Calculated properties

BaZrO3 in the perovskite structure with 1 Na and 1 F substituting for Ba and O, respectively, per 8 f.u., energetically lowest arrangement found, zero-stress geometry, Amm2 (No. 38) | PBEsol (remark: not checked against measurements; its symmetry isn't settled) | lowest Γ-point optical phonon frequency (40-atom cell, no LO-TO splitting) 18 cm-1 | frequency of the highest zone-center optical mode (40 atoms per cell, no LO/TO splitting) 796 cm-1